First-principles data

Q: What does AM05 give for SrAl2SnO6 [I-42m]?
A: The hole effective mass (harmonic mean over directions) is 1.174 m0.